First-principles data

## amorphous InGaZnO4, O atom (bonded to 2 In and 2 Zn; 3.09 Å from the defect) at an O vacancy (charge +2; the missing O was bonded to 2 In and 2 Zn; nearest metals Zn at 2.2 Å, In at 2.3 Å, In at 2.4 Å, Zn at 2.5 Å and Zn at 3.4 Å)
r2SCAN results
remark: not checked against measurements; a learned potential made the glass; without the cell's charged background, about 0.2 eV higher per unit of positive charge; with the core hole its sign may differ
initial-state O 1s binding-energy shift (relative to its element's mean in the defect-free film): -0.16 eV
initial-state O 1s binding-energy shift (relative to the same atom without the defect): 0.30 eV